Calculated properties

Q: What does harmonic transition-state theory on RPBE//rev-vdW-DF2 give for the reaction cod* + O* → cyclo[CCH2CH2CHCHCH2CH2CH]* + OH* on Ru(0001) (cod: 1,5-cyclooctadiene)?
A: The log10 of the forward rate constant in s⁻¹ (200 °C, per site at unit coverages) is 0.7, the log10 of the forward rate constant in s⁻¹ (300 °C, per site at unit coverages) is 2.9, the log10 of the forward rate constant in s⁻¹ (400 °C, per site at unit coverages) is 4.5 and the log10 of the backward rate constant in s⁻¹ (300 °C, per site at unit coverages) is 5.2.

Q: What does harmonic transition-state theory on rev-vdW-DF2 give for CNH(a) → NH(a) + C(a) on the molybdenum (110) surface (remark: this method missed its lab check on barriers)?
A: The log10 of the forward rate constant in s⁻¹ (200 °C) is 3.3, the log10 of the forward rate constant in s⁻¹ (300 °C) is 5.0, the log10 of the forward rate constant in s⁻¹ (400 °C) is 6.2 and the log10 of the backward rate constant in s⁻¹ (300 °C, per site at unit coverages) is -4.7.

Task: estimate the harmonic transition-state theory on r2SCAN+rVV10//rev-vdW-DF2 result for the reaction H2O2* → 2 OH* on Rh(111) precovered with 6.0 CH3C per nm² (1.01 nm² cell) (remark: the same calculation in rev-vdW-DF2 missed its lab check on clean surfaces' barriers; the slab's lower magnetic state isn't used).
Answer: log10 of the forward rate constant in s⁻¹ (200 °C) 11.2, log10 of the forward rate constant in s⁻¹ (300 °C) 11.5, log10 of the forward rate constant in s⁻¹ (400 °C) 11.7 and log10 of the backward rate constant in s⁻¹ (300 °C, per site at unit coverages) -11.1

Q: What does harmonic transition-state theory on RPBE//rev-vdW-DF2 give for cyclo[CCH(O)CHCHCHCH](ads) → CHCHCHCHCCHO(ads) on Ir(211)?
A: The log10 of the forward rate constant in s⁻¹ (200 °C) is 12.3, the log10 of the forward rate constant in s⁻¹ (300 °C) is 12.6, the log10 of the forward rate constant in s⁻¹ (400 °C) is 12.8 and the log10 of the backward rate constant in s⁻¹ (300 °C) is -0.2.